Calculated properties

1. reaction of OH⁻ with the SiGe oxide model cluster Ge(OH)3-OSiH3 in water that breaks the Ge–O bond, plus 4 explicit H2O, etchant conc. 1 M, proceeding associatively: ωB97M-V/C-PCM//B3LYP-D4 (remark: this method missed its lab check) G(reactant complex) − G(separated reactants) at 25 °C -14.9 kJ mol⁻¹, ΔG_TS1 relative to the sum of the isolated reactants (Ge–O bond making, T = 25 °C) 4.1 kJ mol⁻¹, G_rel of the 1st intermediate (adduct, T = 25 °C, referenced to separated reactants) 1.2 kJ mol⁻¹, Gibbs free energy of the second intermediate (adduct) relative to the separated reactants at 25 °C -34.3 kJ mol⁻¹, ΔG(separated reactants → Ge-O cleavage TS3) at 25 °C -6.2 kJ mol⁻¹, Gibbs free energy change from the separated reactants to the product complex at 25 °C -27.0 kJ mol⁻¹
2. aqueous oxidation of the Si-Si bond of SiF3-SiH2BH3⁻ (a cluster model of boron-doped silicon) by HO2⁻, explicit solvation by 3 extra waters, 1 molar etchant, oxidation in more than one elementary step: r2SCAN-D4/SMD//B3LYP-D4 (remark: this method missed its lab check; continuum solvation is poor at so high a charge) G(reactant complex) − G(separated reactants) at 25 °C 21.5 kJ mol⁻¹, Gibbs energy of the addition intermediate at 25 °C measured from the isolated reactants -22.1 kJ mol⁻¹, free energy of the second transition state (Si–O bond forming, Si–Si and O–O bonds breaking, hydrogen transfer) with respect to the isolated reactants at 25 °C -21.2 kJ mol⁻¹, Gibbs free energy change from the separated reactants to the product complex at 25 °C -563.3 kJ mol⁻¹